{"formula": "m-zirconia", "case": "copper atom occupying a zirconium lattice site, charge +1, spin 1, about C1 symmetry, nucleus: Zr with 7 O at 2.04 to 2.36 Å, 2.36 Å from the atom with the most spin", "xc": "PBEsol on HSE06 geometries", "remark": "hardly checked against measurements for such a metal; a lower, rearranged state exists; the isotropic part is numerically unsure by about 3 MHz; the isotropic part lacks core polarization", "isotropic ⁹¹Zr hyperfine coupling a [MHz]": 6.47}
{"formula": "wurtzite gallium nitride", "sg": "P6_3mc, no. 186", "case": "gallium–nitrogen divacancy (V_{Ga}–V_{N}), charge -1, spin 1/2, about C1 symmetry, nucleus: Ga with 4 N at 1.92 to 1.96 Å, 1.92 Å from the atom with the most spin, the lower in isotropic coupling's size of 2 such", "xc": "hybrid DFT (HSE06)", "quadrupole coupling eQVzz/h of ⁶⁹Ga [MHz]": 14.0, "field-gradient asymmetry η": 0.23, "net spin on the atom (in its Voronoi cell) [electrons]": -0.005, "net s spin on the atom (in its PAW sphere) [electrons]": -0.006, "net p spin on the atom (in its PAW sphere) [electrons]": -0.012, "net d spin on the atom (in its PAW sphere) [electrons]": 0.009}
{"formula": "the gas-phase ion-pair formation e⁻ + ZrH2F → ZrHF⁺ + H⁻ + e⁻", "xc": "PBE0-D3(BJ)//ωB97X-D3(BJ)", "remark": "not checked against measurements", "thermochemical threshold energy at 0 K [eV]": 9.51}
{"formula": "AlHMe2 adsorbed on Ru(0001), with a quarter layer of O in hcp hollows (2×2)", "case": "coverage 0.99 per nm², intact", "xc": "r2SCAN+rVV10", "remark": "partly dissociated, with a bond stretched by over 18%; at best metastable, as a reacted form is lower in r2SCAN+rVV10", "deformation energy of the surface [eV]": 0.25, "deformation energy of the adsorbate [eV]": 1.35, "interaction energy of the deformed adsorbate and surface [eV]": -4.44, "nonlocal dispersion term of the adsorption energy [eV]": -0.42}